formula	space group	case	theory	remark	work function [eV]
LaTiGe2	Cmcm, orthorhombic	(001) surface plane, 6.2 Å thick layer	DFT-PBEsol	-	3.51
CaNiPI	R3m, rhombohedral	2D form, 1L	PBE+D3(BJ)	doubtful	5.35
MoGeSi	Pmn21	(100) surface, 5.0 Å film	DFT-PBE	-	4.67
TiPtCuAl3	Amm2	(010) surface, 5.5 Å film	DFT-PBEsol	-	4.22
CuAl3	Pm-3m, cubic	(111) surface plane, 4.5 Å thick layer	DFT-PBE	-	4.24
PtGe2	Pnnm	(110) surface, 12.7 Å film	RPBE	-	4.10
B2 YIr	Pm-3m	(110) surface, 14.3 Å film	DFT-PBEsol	-	3.80
Ni2GeSi	P21/m, monoclinic	(010) surface plane, 5.1 Å thick layer	WC	-	4.42